First-principles data

With PET-MAD-S 1.6 (machine-learned potential), we obtain for SrAg2GaGe (space group Imm2, No. 44) (remark: without LO-TO splitting) a highest-frequency Γ mode without LO–TO splitting of 197 cm⁻¹.
Calculations on AgNCO (space group P21/m, No. 11) (-3% [100] uniaxial strain) with PET-MAD-S 1.6+D3(BJ) (machine-learned potential) yield a min. optical phonon freq. at Γ (imag. as negative) of 37.35 cm⁻¹.
Calculations on PbSi3CGe3 (space group Pmm2, No. 25) with HSEsol (remark: doubtful) yield a calculated Eg (direct) of 0.648 eV.
Calculations on BaPt3P (space group P4mm, No. 99) with OFR2 yield a V/N of 19.1 Å³ per atom.
Calculations on BiSeCl (space group Cmc21, No. 36) with r2SCAN+D3(BJ) yield a V/N of 29.8 Å³ per atom.
With DFT-PBEsol, we obtain for Ti2Re (space group P-3m1, No. 164) a product of resistivity and electron mean free path in the ab plane of 13.70 10⁻¹⁶ Ω m² and an out-of-plane (c-axis) ρλ product of 5.944 10⁻¹⁶ Ω m².
Calculations on NaLiCoSnO4 (space group P2/m) with DFT (r2SCAN) yield a formation energy from the elements of -1.72 eV atom⁻¹.
With DFT (r2SCAN), we obtain for Hg2Zn3S2Te3 (space group R3m) (+3% shear strain between [1-100] and [11-20]) a total energy per atom referenced to zero strain of 1.544 meV atom⁻¹ and a tangential stress of 0.619 GPa.
Calculations on Ca2NiPtGa (space group Imm2) with hybrid DFT (HSE06) (remark: without LO-TO splitting) yield a highest-frequency Γ mode without LO–TO splitting of 230 cm⁻¹.
With PET-MAD-S 1.6 (machine-learned potential), we obtain for TaRh7 (space group Fm-3m, No. 225) a min. optical phonon freq. at Γ (imag. as negative) of 90.30 cm⁻¹.
Calculations on Pb2MgSnSe4 (space group P2/m) (+2.25% uniaxial strain along [010]) with CHGNet 0.3.0 (machine-learned potential) yield a min. optical phonon freq. at Γ (imag. as negative) of -29.14 cm⁻¹.
With r2SCAN+D3(BJ), we obtain for ZrTaSeTe3 (space group P3m1) a V/N of 27.5 Å³ per atom.
With MACE-MPA-0 (machine-learned potential), we obtain for Hf4AlC2As (space group P-6m2, No. 187) a G_Hill of 91.15 GPa, an E_Hill of 226.7 GPa, an elastic stiffness constant C11 of 259.0 GPa, an elastic stiffness constant C12 of 90.69 GPa, an elastic stiffness constant C13 of 95.67 GPa and an elastic stiffness constant C33 of 242.7 GPa.
Calculations on SrHOI (space group P63mc, No. 186) (P = 1.5 GPa) with hybrid DFT (HSE06) yield a calculated Eg (direct) of 4.786 eV.
With r2SCAN+D3(BJ)-ATM, we obtain for SrMoS4 (space group I41/a, No. 88) (remark: without LO-TO splitting) a highest-frequency Γ mode without LO–TO splitting of 495 cm⁻¹.
With DFT (r2SCAN), we obtain for Ir2PdIn2Ga (space group I4mm) a V/N of 16.1 Å³ per atom.
With r2SCAN+D4, we obtain for In7N2P4As (space group R3m) (-2.25% uniaxial strain along [11-20]) a total energy per atom referenced to zero strain of 3.261 meV atom⁻¹ and a uniaxial stress (tension positive) of -2.083 GPa.
With hybrid DFT (HSE06), we obtain for TiNiSi (space group C2/m, No. 12) a calculated bandgap energy of 0.00 eV.
With PBEsol on HSE06 bands with spin–orbit coupling, we obtain for Al2AsSb (space group P-4m2, No. 115) a spherically averaged electron mobility μn (300 K) of 1568 cm²/(V s), an electron mobility perpendicular to the c axis at 300 K of 1566 cm²/(V s), a μe,∥c (300 K) of 1573 cm²/(V s), an electron mobility μe in the loading direction at T = 300 K of 1566 cm²/(V s), an average electron mobility perpendicular to the stress at 300 K of 1570 cm²/(V s) and a p-type carrier mobility at 300 K (orientational average) of 541.9 cm²/(V s).
Calculations on In4Ga2NPSb4 (space group Pmm2, No. 25) with hybrid DFT (HSE06) yield a V/N of 27.4 Å³ per atom.
With LAK, we obtain for BaAuO4 (space group P-1, No. 2) (remark: doubtful: it includes the strain energy of another functional's geometry) a formation energy from the elements of -1.17 eV atom⁻¹.
Calculations on GaBP2 (space group Pmc21, No. 26) with PET-OMAD-S (machine-learned potential) yield a V/N of 15.4 Å³ per atom.
With PBEsol+DMFT, we obtain for MoAl (space group P63/mmc, No. 194) a maximum PM-phase persistent d-shell moment of 0.120 μB, a largest equal-time local magnetic moment of any d shell of 1.772 μB and a quasiparticle mass enhancement of 1.136.
With DFT (r2SCAN), we obtain for Y2Fe4Si3Ge (space group Amm2, No. 38) ((001) in-plane biaxial strain of -2.4%) a maximum first-shell bond length around silicon of 2.231 Å and a perpendicular strain ε⊥ along the (001) normal of 2.363 %.
With WC, we obtain for Zn2Ni3In (space group R-3m) a calculated bandgap energy of 0.00 eV.
Calculations on Zr2CO (space group P4/mmm, No. 123) with DFT-PBEsol yield a min. optical phonon freq. at Γ (imag. as negative) of 188.0 cm⁻¹.
With GFN1-xTB (tight binding), we obtain for Pd7Al (space group Fm-3m, No. 225) (remark: without LO-TO splitting) a highest-frequency Γ mode without LO–TO splitting of 212 cm⁻¹.
With DFT-PBEsol, we obtain for TiRh2Al (space group I4/mmm, No. 139) (remark: without LO-TO splitting) a highest-frequency Γ mode without LO–TO splitting of 329 cm⁻¹.
Calculations on Al3AsSb2 (space group Imm2, No. 44) (P = 6 GPa) with hybrid DFT (HSE06) yield a calculated Eg (direct) of 1.602 eV.
With SevenNet-0 (machine-learned potential), we obtain for Ga2ScAsS3 (space group Cm) a V/N of 25.0 Å³ per atom.
Calculations on Cs2HfCl4Br2 (space group C2/m, No. 12) ((100) in-plane biaxial strain of +1%) with DFT (r2SCAN) yield a min. optical phonon freq. at Γ (imag. as negative) of 33.04 cm⁻¹, a mean high-frequency relative permittivity of 2.922 and an orientationally averaged refractive index in the long-wavelength limit of 1.710.
With DFT (r2SCAN), we obtain for YRhPdIn (space group F-43m, No. 216) a V/N of 18.6 Å³ per atom.